Crystal, Symmetry, measured, Theory, Calculated bandgap [eV]
monoclinic Co₄Ni₈Pt, C2/m, -, r2SCAN, 0.00
orthorhombic CuSeO₃, Pbca, CuSeO3 (phase not stated): band gap 3.9 eV, HSE06, 3.46
monoclinic TlIrP₂S₇, C2, -, HSE06, 2.60
Cs2BaPu3O12, P-1, -, r²SCAN+U, 1.54
BaUTe6, P21/c, -, HSE06, 1.37
tetragonal BaMnF₄, I4₁/amd, -, HSE06, 5.14
orthorhombic TcOF₂, Pnna, -, r2SCAN, 1.23
Y6RuTe5, C2/m, -, HSE06, 0.00